Computed values

r²SCAN+rVV10 gives the band of the O-H stretch of hydrogen-bonded OH bonded to Si (2 modes per cell) at the reacting site after the step O-MoCl4* + N2H4 → O-MoCl3(NHNH2)* + HCl (earlier: MoCl5 binds at O-H and loses Cl as HCl) on OH-terminated α-cristobalite SiO2(101) with 4.9 single Si-OH groups per nm² (1.6 nm² supercell) (remark: such values missed their lab check in r2SCAN+rVV10; the product may have lower forms) a harmonic wavenumber (intensity-weighted mean) of 3583 cm-1 and a harmonic wavenumber with D in place of H of 2612 cm-1. rev-vdW-DF2 predicts that the band of the Ge-Si stretch of SiH2 bonded to Cl and Ge (one mode per cell) at the reacting site after the step SiH3Cl(g) → SiH2Cl* + H* (at neighbouring atoms of two dimers in one row (bare Si and bare Ge)) on bare Si(001) slab with the (2×1) reconstruction (2.4 nm² supercell) (remark: the product may have lower forms) has a harmonic wavenumber of 340 cm-1. HSE06 at r²SCAN's lattice gives the Zr-H pair (Zr_Al–H_i) in wurtzite AlN (P63mc) (charge -1, Cs symmetry, local vibrational mode: the 3rd highest of 3) a harmonic wavenumber of 1225 cm-1. PBEsol gives the band of the C-H stretch of CH3 bonded to Ga and Mo (the lower in wavenumber of 2 such; one mode per cell) at the reacting site after the step GaMe3 → GaMe2* + Me* on bare Mo(110) (1.1 nm² cell) (remark: such values missed their lab check in r2SCAN+rVV10; the product may have lower forms) a harmonic wavenumber of 2576 cm-1.